{"formula": "Rb5Li6B11O22", "sg": "C2", "xc": "r2SCAN meta-GGA", "single-crystal elastic constant C46 [GPa]": 8.8}
{"formula": "Pb3Mg3(TeO6)(PO4)2", "sg": "P321", "xc": "r2SCAN meta-GGA", "single-crystal elastic constant C11 [GPa]": 112, "single-crystal elastic constant C12 [GPa]": 56.6, "single-crystal elastic constant C13 [GPa]": 57.1, "single-crystal elastic constant C33 [GPa]": 143, "single-crystal elastic constant C44 [GPa]": 26.0, "single-crystal elastic constant C14 [GPa]": 8.1}
{"formula": "orthorhombic C6H8BKN4", "sg": "Cmc21", "xc": "r2SCAN+rVV10 and r2SCAN", "single-crystal elastic constant C44 [GPa]": 11.0, "single-crystal elastic constant C55 [GPa]": 3.3, "single-crystal elastic constant C66 [GPa]": 6.7}
{"formula": "monoclinic CaGaMnO5Sr", "sg": "C2", "xc": "r2SCAN+U and HSE06", "single-crystal elastic constant C46 [GPa]": 1.3}
{"formula": "BaAu2GeS4", "sg": "I222", "xc": "r2SCAN+rVV10 and r2SCAN", "single-crystal elastic constant C44 [GPa]": 5.5, "single-crystal elastic constant C55 [GPa]": 13.5, "single-crystal elastic constant C66 [GPa]": 17.2}
{"formula": "orthorhombic calcium borohydride borate", "sg": "Cmc21", "xc": "r2SCAN meta-GGA", "single-crystal elastic constant C44 [GPa]": 20.8, "single-crystal elastic constant C55 [GPa]": 23.1, "single-crystal elastic constant C66 [GPa]": 25.3}
{"formula": "monoclinic K2O12P4Zn", "sg": "Cc", "xc": "r2SCAN meta-GGA", "single-crystal elastic constant C11 [GPa]": 113, "single-crystal elastic constant C12 [GPa]": 26.6, "single-crystal elastic constant C13 [GPa]": 32.1, "single-crystal elastic constant C22 [GPa]": 65.0, "single-crystal elastic constant C23 [GPa]": 18.1, "single-crystal elastic constant C33 [GPa]": 62.0}
{"formula": "rhombohedral HfIn2MgO6", "sg": "R3", "xc": "r2SCAN meta-GGA", "single-crystal elastic constant C15 [GPa]": -4.5}